Within PBE0-D3(BJ), gaseous Ga(NH2)(NMe2)2 is found to have a shortest Ga-N distance (centre to ligand) of 1.813 Å, a longest Ga-N distance (centre to ligand) of 1.819 Å, an intrinsic atomic orbital charge on the central Ga of 0.98 e and a Bader charge on the central Ga of 1.68 e.
Within r2SCAN, an ordered alloy with gallium at a site fraction x = 1/2 on the aluminum sublattice of AlN in P6_3mc, no. 186 (B4 parent lattice, cell formula AlGaN2, cell symmetry P3m1, total charge 0, complete (0001) planes of Ga, [0001] tensile test under uniaxial stress conditions) is found to have a shortest Ga-N distance (among the unstrained crystal's neighbours, at the highest stress) of 1.94 Å, a longest Ga-N distance (among the unstrained crystal's neighbours, at the highest stress) of 2.31 Å, a shortest Al-N distance (among the unstrained crystal's neighbours, at the highest stress) of 1.9 Å and a longest Al-N distance (among the unstrained crystal's neighbours, at the highest stress) of 2.17 Å.
Within r2SCAN, an ordered alloy with silicon at a site fraction x = 1/8 on the nitrogen sublattice of GaN in P6_3mc, no. 186 (hexagonal wurtzite, P3m1-symmetric Ga8N7Si cell with no net charge, stretched along [0001], free of lateral and shear stress) is found to have a shortest Ga-N distance (among the unstrained crystal's neighbours, at the highest stress) of 1.98 Å, a longest Ga-N distance (among the unstrained crystal's neighbours, at the highest stress) of 2.39 Å, a shortest Ga-Si distance (among the unstrained crystal's neighbours, at the highest stress) of 2.29 Å and a longest Ga-Si distance (among the unstrained crystal's neighbours, at the highest stress) of 2.35 Å.
Within PBE0-D3(BJ), gaseous [Ga(NEtMe)3]2 is found to have a shortest Ga-N distance (centre to ligand) of 1.850 Å, a longest Ga-N distance (centre to ligand) of 2.045 Å, an intrinsic atomic orbital charge on the central Ga of 0.88 e, a Bader charge on the central Ga of 1.71 e and a distance between the two central atoms of 2.888 Å.
Within PBE0-D3(BJ), gaseous Ga(iPr-amd)3 (iPr-amd: N,N'-diisopropylacetamidinato) is found to have a shortest Ga-N distance (centre to ligand) of 2.058 Å, a longest Ga-N distance (centre to ligand) of 2.103 Å, an intrinsic atomic orbital charge on the central Ga of 0.86 e and a Bader charge on the central Ga of 1.84 e.
gaseous Ga(Me-amd)⁺ (doublet, cation of: (N,N'-dimethylacetamidinato)gallium) was studied in ωB97X-D3(BJ), where its shortest Ga-N distance (center to ligand) equals 1.943 Å, its longest Ga-N distance (center to ligand) equals 1.948 Å and its N-Ga-N angle equals 69 degrees.
gaseous Ga(Me-amd) (Me-amd: N,N'-dimethylacetamidinato) was studied in PBE0-D3(BJ), where its shortest Ga-N distance (centre to ligand) equals 2.115 Å, its longest Ga-N distance (centre to ligand) equals 2.124 Å, its intrinsic atomic orbital charge on the central Ga equals 0.31 e and its Bader charge on the central Ga equals 0.64 e.